Computed values

Q: What does r2SCAN+D3(BJ)-ATM+SOC give for Zn(Ga) (site 3 of 3) in Ga₄Cu₃PdY₂ (No. 21) (1 in every 12 substituted)?
A: The average DOS within approximately ±0.4 eV of the Fermi level is 0.463 states/eV per atom.

Task: estimate the DFT-HSE06 result for Cu₂Ca₃O₅ (No. 71).
Answer: average DOS within approximately ±0.4 eV of the Fermi level 0.149 states/eV per atom

Q: What does HSE03 give for Mn₂SrGe₂ (No. 69)?
A: The average DOS within approximately ±0.4 eV of the Fermi level is 0.310 states/eV per atom, the electron spin polarization in an energy window around EF is 2.94 % and the highest spin moment of any atom is 4.214 μ_B.

Task: estimate the DFT (LDA) result for Ga(Cu) in Cr₂CuSe₄ (No. 141) (1 in every 4 substituted).
Answer: average DOS within approximately ±0.4 eV of the Fermi level 0.290 states/eV per atom, electron spin polarization in an energy window around EF 70.73 %, total magnetization of the cell 22.08 μ_B and highest spin moment of any atom 3.148 μ_B